Calculated properties

r2SCAN with the gap of HSE06, with independent particles run on rhombohedral S2W, gap: HSE06 finished: highest principal refractive index n_max (λ → ∞) = 3.54, Wemple–DiDomenico oscillator energy = 4.2 eV
r2SCAN+rVV10 with the gap of HSE06, with independent particles run on BiAsO4 (space group C2/c) finished: highest principal refractive index n_max (λ → ∞) = 2.30, Wemple–DiDomenico oscillator energy = 8.3 eV
r2SCAN+rVV10 with the gap of HSE06, with independent particles run on wurtzite ZnS (space group P63mc) finished: highest principal refractive index n_max (λ → ∞) = 2.30, Wemple–DiDomenico oscillator energy = 7.3 eV
r2SCAN with the gap of HSE06, with independent particles run on Be2Li2S3 (space group R-3m) finished: highest principal refractive index n_max (λ → ∞) = 2.21, Wemple–DiDomenico oscillator energy = 7.1 eV
r2SCAN with the gap of HSE06, with independent particles run on Mg2Mo3O8 (space group P63mc) finished: highest principal refractive index n_max (λ → ∞) = 2.64, Wemple–DiDomenico oscillator energy = 5.8 eV
r2SCAN with the gap of HSE06, with independent particles run on GaAl3O6 (space group Ia-3) finished: highest principal refractive index n_max (λ → ∞) = 1.75, Wemple–DiDomenico oscillator energy = 13.4 eV
r2SCAN with the gap of HSE06, with independent particles run on Li2S (space group P63/mmc) finished: highest principal refractive index n_max (λ → ∞) = 2.02, Wemple–DiDomenico oscillator energy = 8.0 eV
r2SCAN with the gap of HSE06, with independent particles run on Lu3Nb2O12Ta (space group C2/c) finished: highest principal refractive index n_max (λ → ∞) = 2.18, Wemple–DiDomenico oscillator energy = 9.3 eV
r2SCAN with the gap of HSE06, with independent particles run on CaLi2O4Ti (space group I-42m) finished: highest principal refractive index n_max (λ → ∞) = 1.86, Wemple–DiDomenico oscillator energy = 10.0 eV
r2SCAN+rVV10 with the gap of HSE06, with independent particles run on 4H-SiC (space group P63mc) finished: highest principal refractive index n_max (λ → ∞) = 2.53, Wemple–DiDomenico oscillator energy = 8.3 eV
r2SCAN+rVV10 with the gap of HSE06, with independent particles run on S5Y2Zr (space group Pnma) finished: highest principal refractive index n_max (λ → ∞) = 2.86, Wemple–DiDomenico oscillator energy = 5.2 eV
r2SCAN with the gap of HSE06, with independent particles run on Li2Mg2S3 (space group R-3m) finished: highest principal refractive index n_max (λ → ∞) = 2.16, Wemple–DiDomenico oscillator energy = 7.9 eV
r2SCAN with the gap of HSE06, with independent particles run on Hf2O6Sn (space group P21/c), gap: HSE06 finished: highest principal refractive index n_max (λ → ∞) = 2.06, Wemple–DiDomenico oscillator energy = 10.2 eV
r2SCAN with the gap of HSE06, with independent particles run on dolomite-type B2BaO6Ti finished: highest principal refractive index n_max (λ → ∞) = 1.93, Wemple–DiDomenico oscillator energy = 8.6 eV
r2SCAN with the gap of HSE06, with independent particles run on rhombohedral AlLaO3 (space group R-3c) finished: highest principal refractive index n_max (λ → ∞) = 2.02, Wemple–DiDomenico oscillator energy = 10.7 eV
r2SCAN with the gap of HSE06, with independent particles run on alpha-AlLiO6Si2 finished: highest principal refractive index n_max (λ → ∞) = 1.64, Wemple–DiDomenico oscillator energy = 14.6 eV
r2SCAN+rVV10 with the gap of HSE06, with independent particles run on Be3S5Si (space group C2221) finished: highest principal refractive index n_max (λ → ∞) = 2.30, Wemple–DiDomenico oscillator energy = 7.9 eV
r2SCAN with the gap of HSE06, with independent particles run on Lu2ScAlO6 (space group P21/c) finished: highest principal refractive index n_max (λ → ∞) = 1.98, Wemple–DiDomenico oscillator energy = 11.2 eV